RbBeAs in P-6m2, hexagonal by GGA-PBEsol (remark: doubtful) → static dielectric constant κ 10